rhombohedral Zr2MgN (R-3m), (10-14) facet / r2SCAN / work function: 3.69 eV
tetragonal Mo4Nb3Ti2 (I4/mmm), (109) facet / r2SCAN / work function: 4.57 eV
BaGdO3 (R-3c) / r2SCAN / density: 6.80 g/cm³ / energy above competing phases: 122 meV/atom / cohesive energy: 5.86 eV/atom / states at Fermi level: 0.28 per eV per atom
rhodochrosite (MnCO3) / r2SCAN+U / density: 3.69 g/cm³ [experiment: density 3.7 g/cm³ (rhodochrosite, at STP)]
CaAgO2 (C2/m) / the study of doping limits (r2SCAN, against HSE06's band edges) / n-type doping limit below the conduction-band bottom: -0.43 eV
triclinic Sn3TiCa4Si4O20 (P-1), (211) facet / HSE06, as a correction to r2SCAN+rVV10 / ionisation energy by HSE06: 8.22 eV / electron affinity by HSE06 at the most stable face: 3.04 eV
chalcopyrite AlCuS2 / HSE06 / energy of the cheapest swap of two unlike atoms: 1.57 eV
tetragonal Os2KO6 (I4122) / r2SCAN+rVV10 / energy of formation: -1.33 eV per atom